First-principles data

Q: What does r2SCAN give for WVS4 in P-6m2 (remark: doubtful: it includes the strain energy of another functional's geometry)?
A: The formation energy from the elements is -0.98 eV per atom.

Q: What does PET-OMat-S (machine-learned potential) give for Al2AsP in P4/mmm?
A: The V/N is 17.5 Å3/atom.

Q: What does PBEsol give for PbHCl in P63/mmc?
A: The V/N is 19.0 Å3/atom.

Task: estimate the GW (G₀W₀@PBE) result for 3R-WSe2.
Answer: computed band gap 1.20 eV
As measured, WSe2 (layer-type, P63/mmc) has a band gap of 1.2 eV.

Q: What does PBEsol give for the (010) surface of HfTiN in Cmmm (3.7 Å film)?
A: The surface energy per unit area is 2.72 J/m^2.

Task: estimate the PBEsol result for the neutral silicon vacancy (site 4 of 4) in MoSi4C5 in P3m1 (supercell of 40 atoms).
Answer: mean radial shift ⟨Δr⟩ of the defect's first neighbours (negative if inward) 0.187 Å and displacement d_max of the most displaced host atom 0.240 Å

Q: What does BLYP give for γ-Bi2Sn2O7 (remark: doubtful: it includes the strain energy of another functional's geometry)?
A: The formation energy from the elements is -1.37 eV per atom.

Task: estimate the r2SCAN result for the neutral magnesium vacancy (site 2 of 5) in ordered Mg0.875Zn0.125O in P2/m (supercell of 32 atoms).
Answer: total magnetization of the cell 2 μB and largest single-site spin moment (m_max) 0.278 μB

Task: estimate the SCAN result for orthorhombic SnSe in Pnma (remark: doubtful: it includes the strain energy of another functional's geometry).
Answer: formation energy from the elements -0.40 eV per atom
When it is measured, the formation enthalpy is -88.7 kJ/mol (298.15 K).

Task: estimate the r2SCAN result for Hf3N2 in C2/m.
Answer: density of states N(E) averaged over approximately E_F ± 0.4 eV 0.287 states/eV per atom

Task: estimate the MACE-MPA-0 (machine-learned potential) result for AlIn5WO12 in P1.
Answer: aggregate shear-wave velocity V_S 2.953 km/s and Debye temperature from elastic wave velocities 426.7 K

Task: estimate the PBEsol result for a two-dimensional crystal of InS.
Answer: computed max. energy gap near E_F 1.906 eV and computed energy of the lowest unoccupied state relative to the highest occupied state 1.906 eV

Q: What does RPBE give for the (10-10) surface of CoCuSn2 in P-3m1 (3.4 Å film)?
A: The E_vac − E_F is 4.10 eV.

Task: estimate the HSE06 result for the (11-20) facet of ordered PbSe0.5Te0.5 in R-3m (9.0 Å thick).
Answer: VBM depth below vacuum 5.17 eV

Q: What does r2SCAN give for Tl6SeI5 in Cm (close pair) (remark: doubtful: it includes the strain energy of another functional's geometry)?
A: The pair interaction energy E_int (negative values indicate attraction) is -1.244 eV.

Task: estimate the PBEsol result for SnGeSi4O12 in C222.
Answer: formation energy from the elements -2.36 eV per atom